DFT results

GGA-PBEsol predicts that AgBa₂FO₂ in No. 166 has an elastic stiffness c33 of 54.68 GPa, an elastic stiffness c44 of 12.00 GPa, a polycrystalline Poisson's ratio ν (Hill average) of 0.384, a longitudinal wave velocity of the polycrystalline aggregate of 3.525 km s⁻¹, an aggregate shear-wave velocity VS of 1.532 km s⁻¹ and a θD^el of 183.9 K.
GGA-PBEsol gives CNbSiZr in No. 164 an elastic stiffness c33 of 310.5 GPa, an elastic stiffness c44 of 161.0 GPa, a polycrystalline Poisson's ratio ν (Hill average) of 0.255, a longitudinal wave velocity of the polycrystalline aggregate of 7.271 km s⁻¹, an aggregate shear-wave velocity VS of 4.173 km s⁻¹ and a θD^el of 563.6 K.